Calculated properties

(10-10) MgCu5 surface (R32, #155), 5.2 Å thin film; HSE; density of states within about 0.2 eV of the Fermi energy: 0.321 states/eV per atom
VNi5 (C2/m, #12); MEAM (force field); compression modulus: 193 GPa
VPt3 (Pm-3m, #221), Mg_Pt, Mg doping level: 4.17%; AM05; density of states within about 0.4 eV of the Fermi energy: 0.973 states/eV per atom; spin polarization P close to the Fermi level: 71.63 %; largest on-site spin moment: 1.469 μB
(010) Ti3Ru surface (Immm, #71), 4.4 Å thin film; HSEsol; work function φ: 4.31 eV
hexagonal beta-CuCNS, Rh_Cu, Rh doping level: 5.56%; GGA-PBEsol (remark: doubtful: the moment doesn't fit the electron count, so bands are partly filled on this k-mesh); net spin magnetic moment per cell: 1.25 μB; largest on-site spin moment: 0.524 μB
(11-20) CoCuO3 surface (R-3, #148), 7.2 Å thin film; GGA-PBEsol; mean NN distance: 1.813 Å; z_max − z_min of the slab's atomic positions: 6.556 Å; minimum atomic pair distance r_min: 1.686 Å
(100) Ta3TiC4 surface (I4/mmm, #139), 6.6 Å thin film; r²SCAN; density of states within about 0.2 eV of the Fermi energy: 0.290 states/eV per atom
Ni2Cu2Al3 (R3m, #160); GGA-PBEsol; density of states within about 0.4 eV of the Fermi energy: 0.561 states/eV per atom